DFT results

ordered W0.5Mo0.5O3 (space group Pmm2), (001) plane strained biaxially by -4.5%
functional: PBEsol
cell parameter a: 3.600 Å
b-axis lattice constant: 7.161 Å
length of lattice vector c: 4.248 Å
volumetric mass density: 5.697 g/cm3
avg. NN distance rNN: 1.783 Å
shortest W nearest-neighbour distance: 1.735 Å

NaAgBr2 (space group P3m1)
functional: PBE
electron effective mass: 0.29 m0

WTiO4 (space group Cmmm), [001] axis strained uniaxially by -0.5%
functional: PBEsol
density of states within about 0.2 eV of the Fermi energy: 0.583 states/eV per atom
E_strain: 0.283 meV atom⁻¹
uniaxial stress σ (positive in tension): -1.511 GPa

BaSrTa2O6 (space group P4/mmm)
functional: MACE-MPA-0 (machine-learned potential)
K0: 171 GPa

TiInN2 (space group P4/mmm), at the lattice parameters of HfTiN2
functional: r2SCAN
K0: 280 GPa

HfZrSe2Te2, atomically thin sheet, +1.2% in-plane biaxial strain
functional: PBE
remark: doubtful
density of states within about 0.2 eV of the Fermi energy: 0.144 states/eV per atom

perovskite rubidium manganese trifluoride (space group Pm-3m)
functional: PBEsol
K0: 69 GPa
measured: bulk modulus 67.5 GPa (perovskite, 300 K, adiabatic, ultrasonic pulse)

Ba2SrNb3O9 (space group P-3m1), on the lattice of Ba2SrTi3O9
functional: PBE
density of states within about 0.4 eV of the Fermi energy: 0.229 states/eV per atom

Pb2LaIrO6 (space group R-3)
functional: MACE-MPA-0 (machine-learned potential)
atomic volume: 15.5 Å³/atom

Na2Cu4S3 (space group C2/m), (010) plane strained biaxially by -2.4%
functional: HSE06
computed direct band gap: 1.021 eV

Hf2WC3 (space group I4/mmm)
functional: PET-OMat-S (machine-learned potential)
atomic volume: 11.7 Å³/atom

AlB4As5 (space group R3m)
functional: PBE
remark: doubtful
density of states within about 0.2 eV of the Fermi energy: 0.089 states/eV per atom